First-principles data

- gas-phase ligand-exchange reaction SnH3(CH3) + SiH4 → SnH4 + SiH3CH3: PBE0-D3(BJ)//ωB97X-D3(BJ) (remark: not checked against measurements) heat of reaction ΔH at 298 K -20.0 kJ/mol
- the gas-phase ligand exchange YCl3 + Zn(C2H5)2 → Y(C2H5)Cl2 + Zn(C2H5)Cl: ωB97M-V//ωB97X-D3(BJ) (remark: not checked against measurements) heat of reaction ΔH at 298 K 60.9 kJ/mol, ΔG_r at 1 bar and 100 °C 58.1 kJ/mol, ΔG_r at 1 bar and 200 °C 57.1 kJ/mol, ΔG_r at 1 bar and 300 °C 56.1 kJ/mol, ΔG_r at 1 bar and 400 °C 55.1 kJ/mol
- protolysis SnCl2 + (CH3)2NNH2 → Sn(CH3N(CH3)NH)Cl + HCl (gas phase): PW6B95-D3(BJ)//ωB97X-D3(BJ) heat of reaction ΔH at 298 K 74.6 kJ/mol
- gas-phase ligand-exchange reaction VOCl3 + AlI3 → VOCl2I + AlClI2: PW6B95-D3(BJ)//ωB97X-D3(BJ) (remark: not checked against measurements) heat of reaction ΔH at 298 K -9.8 kJ/mol
- the gas-phase protolysis Nb(CH3O)5 + HCOOH → Nb(CH3O)4(HCOO) + CH3OH: PBE0-D3(BJ)//ωB97X-D3(BJ) (remark: the same calculation in ωB97M-V missed its lab check on transition metals' reaction enthalpies) heat of reaction ΔH at 298 K -41.5 kJ/mol
- homogeneous gas-phase silylation step Mo(CH2CHCH2)4 + Si2H6 → Mo(CH2CHCH2)3(SiH3) + SiH3CH2CHCH2: PBE0-D3(BJ)//ωB97X-D3(BJ) (remark: not checked against measurements) heat of reaction ΔH at 298 K 0.4 kJ/mol
- gas-phase oxidative addition NbHCp2 + CH3OH → NbH2(CH3O)Cp2: PW6B95-D3(BJ)//ωB97X-D3(BJ) (remark: the same calculation in ωB97M-V missed its lab check on transition metals' reaction enthalpies; the path may end in a higher isomer of the product) heat of reaction ΔH at 298 K -94.3 kJ/mol
- the gas-phase ligand exchange SiBr4 + SiH2I2 → SiBr3I + SiH2BrI: PW6B95-D3(BJ)//ωB97X-D3(BJ) (remark: not checked against measurements) heat of reaction ΔH at 298 K 0.8 kJ/mol
- SiH2(CH2CH3)(N(CH3)2) + Zn(C2H5)2 → SiH(CH2CH3)2(N(CH3)2) + ZnH(C2H5) (gas phase, ligand exchange): PW6B95-D3(BJ)//ωB97X-D3(BJ) (remark: not checked against measurements) heat of reaction ΔH at 298 K -27.6 kJ/mol
- reaction of GaH2(C2H5) with H2 to form GaH3 and C2H6 in the gas phase: PW6B95-D3(BJ)//ωB97X-D3(BJ) heat of reaction ΔH at 298 K -31.2 kJ/mol
- bimolecular gas-phase insertion step GeH2 + PtCl2(CO)2 → Pt(GeH2Cl)Cl(CO)2: CCSD(T)//ωB97X-D3(BJ) (remark: the same calculation in ωB97M-V missed its lab check on transition metals' reaction enthalpies) heat of reaction ΔH at 298 K -273.9 kJ/mol
- gas-phase abstraction pathway from Si(OCH3)4 + Br to Si(OCH2)(OCH3)3 + HBr: r²SCAN-D4//ωB97X-D3(BJ) heat of reaction ΔH at 298 K 20.7 kJ/mol
- the gas-phase ligand exchange MoH(O)2F + SiH4 → MoH2(O)2 + SiH3F: CCSD(T)//ωB97X-D3(BJ) (remark: not checked against measurements) heat of reaction ΔH at 298 K 22.9 kJ/mol
- reaction of RhF6 with HCl to form RhClF5 and HF in the gas phase: ωB97M-V//ωB97X-D3(BJ) (remark: this method missed its lab check on transition metals' reaction enthalpies) heat of reaction ΔH at 298 K -51.3 kJ/mol, ΔG_r at 1 bar and 100 °C -60.9 kJ/mol, ΔG_r at 1 bar and 200 °C -63.4 kJ/mol, ΔG_r at 1 bar and 300 °C -65.9 kJ/mol, ΔG_r at 1 bar and 400 °C -68.4 kJ/mol
- gas-phase addition MoOCl4 + SiH3N(CH3)2 → Mo(N(CH3)2)(SiH3O)Cl4: r²SCAN-D4//ωB97X-D3(BJ) (ωB97X-V for some structures) (remark: not checked against measurements) heat of reaction ΔH at 298 K -56.3 kJ/mol
- gas-phase ligand-exchange reaction Hf(CH3)2F2 + Al(CH3)3 → Hf(CH3)3F + Al(CH3)2F: PW6B95-D3(BJ)//ωB97X-D3(BJ) (remark: not checked against measurements) heat of reaction ΔH at 298 K 33.7 kJ/mol
- gas-phase oxidative addition MoHCp(CO)2 + SiH2Cl2 → MoH2(SiHCl2)Cp(CO)2: PBE0-D3(BJ)//ωB97X-D3(BJ) (remark: the same calculation in ωB97M-V missed its lab check on transition metals' reaction enthalpies; the bond is only partly broken in the product) heat of reaction ΔH at 298 K -177.4 kJ/mol
- gas-phase ligand-exchange reaction SiBr4 + Ga(CH3)3 → SiBr3CH3 + Ga(CH3)2Br: PBE0-D3(BJ)//ωB97X-D3(BJ) (remark: not checked against measurements) heat of reaction ΔH at 298 K -99.7 kJ/mol
- the gas-phase ligand exchange SiH2ClCH3 + SiH4 → SiH3Cl + SiH3CH3: CCSD(T)//ωB97X-D3(BJ) (remark: not checked against measurements) heat of reaction ΔH at 298 K 11.1 kJ/mol
- gas-phase ligand-exchange reaction WO2Cl2 + SiH2I2 → WO2ClI + SiH2ClI: ωB97M-V//ωB97X-D3(BJ) (remark: not checked against measurements) heat of reaction ΔH at 298 K -8.5 kJ/mol, ΔG_r at 1 bar and 100 °C -12.8 kJ/mol, ΔG_r at 1 bar and 200 °C -14.0 kJ/mol, ΔG_r at 1 bar and 300 °C -15.1 kJ/mol, ΔG_r at 1 bar and 400 °C -16.2 kJ/mol
- gas-phase ligand-exchange reaction ReF6 + AlI3 → ReF5I + AlFI2: PBE0-D3(BJ)//ωB97X-D3(BJ) (remark: not checked against measurements; strong spin-orbit coupling is left out) heat of reaction ΔH at 298 K -20.8 kJ/mol
- addition channel of the gas-phase RuOF4 + SiH2Cl2 reaction leading to Ru(SiH2ClO)ClF4: r²SCAN-D4//ωB97X-D3(BJ) (remark: not checked against measurements; spin-contaminated; a species has a lower, rearranged form) heat of reaction ΔH at 298 K -5.5 kJ/mol
- gas-phase abstraction pathway from Pt(CH3)2(CO)2 + O to Pt(CH2)(CH3)(CO)2 + OH: ωB97M-V//ωB97X-D3(BJ) (remark: this method missed its lab check on transition metals' reaction enthalpies) heat of reaction ΔH at 298 K -21.0 kJ/mol, ΔG_r at 1 bar and 100 °C -29.4 kJ/mol, ΔG_r at 1 bar and 200 °C -32.2 kJ/mol, ΔG_r at 1 bar and 300 °C -35.1 kJ/mol, ΔG_r at 1 bar and 400 °C -38.2 kJ/mol
- abstraction TiI4(g) + GeH3(g) → TiI3(g) + GeH3I(g): ωB97M-V//ωB97X-D3(BJ) (remark: this method missed its lab check on transition metals' reaction enthalpies) heat of reaction ΔH at 298 K -86.0 kJ/mol, ΔG_r at 1 bar and 100 °C -95.9 kJ/mol, ΔG_r at 1 bar and 200 °C -99.2 kJ/mol, ΔG_r at 1 bar and 300 °C -102.4 kJ/mol, ΔG_r at 1 bar and 400 °C -105.8 kJ/mol
- gas-phase ligand-exchange reaction BBr(CH3)2 + Al(CH3)3 → B(CH3)3 + Al(CH3)2Br: PBE0-D3(BJ)//ωB97X-D3(BJ) (remark: not checked against measurements) heat of reaction ΔH at 298 K -84.8 kJ/mol
- gas-phase reaction Mo(CO)5 + HOSiH2OSiH2OH → MoH(OSiH2OSiH2OH)(CO)5, second reactant: a molecular model of a pair of neighbouring silanols; surface modeled: silica: ωB97M-V//ωB97X-D3(BJ) (remark: not checked against measurements; the path may end in a higher isomer of the product) heat of reaction ΔH at 298 K -30.4 kJ/mol, ΔG_r at 1 bar and 100 °C 37.4 kJ/mol, ΔG_r at 1 bar and 200 °C 56.3 kJ/mol, ΔG_r at 1 bar and 300 °C 75.0 kJ/mol, ΔG_r at 1 bar and 400 °C 93.6 kJ/mol
- RhCl(CO)2 + PH3 → RhH(PH2)Cl(CO)2 (gas phase, oxidative addition): PBE0-D3(BJ)//ωB97X-D3(BJ) (remark: the same calculation in ωB97M-V missed its lab check on transition metals' reaction enthalpies; a species has a lower, rearranged form; the bond is only partly broken in the product) heat of reaction ΔH at 298 K -50.7 kJ/mol
- gas-phase ligand exchange Sc(N(CH3)2)3 + Zn(C2H5)2 → Sc(N(CH3)2)2(C2H5) + Zn(N(CH3)2)(C2H5): r²SCAN-D4//ωB97X-D3(BJ) (remark: not checked against measurements) heat of reaction ΔH at 298 K 71.2 kJ/mol
- the gas-phase abstraction Al(C2H5)3 + F → Al(CH3CH)(C2H5)2 + HF: CCSD(T)//ωB97X-D3(BJ) heat of reaction ΔH at 298 K -180.2 kJ/mol
- vapor-phase protolysis MoO2Cl2 + CH3C(O)OH -> MoO2(CH3C(O)O)Cl + HCl: r²SCAN-D4//ωB97X-D3(BJ) (remark: the same calculation in ωB97M-V missed its lab check on transition metals' reaction enthalpies) heat of reaction ΔH at 298 K 6.7 kJ/mol
- reaction of Al(CH3)ClF with HF to form AlClF2 and CH4 in the gas phase: ωB97M-V//ωB97X-D3(BJ) heat of reaction ΔH at 298 K -160.8 kJ/mol, ΔG_r at 1 bar and 100 °C -154.4 kJ/mol, ΔG_r at 1 bar and 200 °C -152.7 kJ/mol, ΔG_r at 1 bar and 300 °C -150.9 kJ/mol, ΔG_r at 1 bar and 400 °C -148.9 kJ/mol
- reaction of Ti(OH)2Br2 with H2O to form Ti(OH)3Br and HBr in the gas phase: PW6B95-D3(BJ)//ωB97X-D3(BJ) (remark: the same calculation in ωB97M-V missed its lab check on transition metals' reaction enthalpies) heat of reaction ΔH at 298 K 23.0 kJ/mol